Compound; Case; Theory; Remark; D_0 [eV]
gas-phase dissociation PCl2(SMe) → PCl2 + SMe; -; CCSD(T)//ωB97X-D3(BJ); not checked against measurements; 2.66
gas-phase dissociation Al(O)Me → AlMe + O; -; B2GP-PLYP-D3(BJ)//ωB97X-D3(BJ); not checked against measurements; 5.28
the gas-phase dissociation ZrCl(OH) → Zr(OH) + Cl; -; CCSD(T)//ωB97X-D3(BJ); "not checked against measurements; a ground state's spin is unsure"; 5.03
gas-phase dissociation MoO(OEt) → Mo(OEt) + O; -; PBE0-D3(BJ)//ωB97X-D3(BJ); not checked against measurements; 6.51
vapor-phase Hf(NH₂)₂ splitting into neutral Hf(NH₂) and NH₂ fragments; -; r2SCAN-D4//ωB97X-D3(BJ); "not checked against measurements; the spin-orbit correction may lower a closed shell slightly too much"; 4.18
the gas-phase dissociation GaMe3(OH2) → GaMe2(OH2) + CH3; -; PBE0-D3(BJ)//ωB97X-D3(BJ); not checked against measurements; 3.20
gas-phase dissociation Ti(NCO)(OMe)3 → Ti(OMe)3 + NCO; -; ωB97M-V//ωB97X-D3(BJ); not checked against measurements; 4.21
removal of one chlorine atom from an isolated SiCl₂(OH)₂ molecule to leave SiCl(OH)₂; -; B2GP-PLYP-D3(BJ)//ωB97X-D3(BJ); not checked against measurements; 4.85
gas-phase dissociation Bi(NMe2)2 → Bi(NMe2) + NMe2; -; PBE0-D3(BJ)//ωB97X-D3(BJ); "not checked against measurements; a ground state's spin is unsure"; 1.37
removal of one iodine atom from an isolated SiCl₂BrI molecule to leave SiCl₂Br; -; B2GP-PLYP-D3(BJ)//ωB97X-D3(BJ); not checked against measurements; 3.03
the gas-phase dissociation Nb(OEt)2 → Nb(OEt) + OEt; -; r2SCAN-D4//ωB97X-D3(BJ); "not checked against measurements; a structure keeps a stray imaginary mode"; 4.91
gas-phase dissociation SnHMe → SnMe + H; -; CCSD(T)//ωB97X-D3(BJ); not checked against measurements; 2.60
gas-phase dissociation PH(tBu) → PH + tBu; -; B2GP-PLYP-D3(BJ)//ωB97X-D3(BJ); not checked against measurements; 2.53
gas-phase dissociation HfF2(NMe2)2 → HfF2(NMe2) + NMe2; -; ωB97M-V//ωB97X-D3(BJ); not checked against measurements; 4.04
the gas-phase dissociation NHtBu → (CH3)2CNH + CH3; parent molecule: tert-butylaminyl radical; PBE0-D3(BJ)//ωB97X-D3(BJ); not checked against measurements; 0.67
removal of one fluorine atom from an isolated RuF(CO)₄ molecule to leave Ru(CO)₄; -; r2SCAN-D4//ωB97X-D3(BJ); not checked against measurements; 3.60
gas-phase dissociation SeMe(NHMe) → SeMe + NHMe; -; ωB97M-V//ωB97X-D3(BJ); not checked against measurements; 2.18
gas-phase dissociation AlMe(NMe2)2 → Al(NMe2)2 + CH3; -; B2GP-PLYP-D3(BJ)//ωB97X-D3(BJ); not checked against measurements; 3.53
the gas-phase dissociation PFBr2 → PBr2 + F; -; CCSD(T)//ωB97X-D3(BJ); not checked against measurements; 4.86
the gas-phase dissociation SiPhCl3 → SiCl3 + Ph; -; ωB97M-V//ωB97X-D3(BJ); not checked against measurements; 4.45
vapor-phase SiF(OH) splitting into neutral SiF and OH fragments; -; B2GP-PLYP-D3(BJ)//ωB97X-D3(BJ); not checked against measurements; 5.45
vapor-phase GeH₂(CO) splitting into neutral GeH₂ and CO fragments; -; ωB97M-V//ωB97X-D3(BJ); not checked against measurements; 0.62
gas-phase dissociation MoOCl(OEt) → MoOCl + OEt; -; PBE0-D3(BJ)//ωB97X-D3(BJ); "not checked against measurements; a structure keeps a stray imaginary mode"; 3.97
removal of one chlorine atom from an isolated AsFCl₂ molecule to leave AsFCl; -; CCSD(T)//ωB97X-D3(BJ); not checked against measurements; 3.29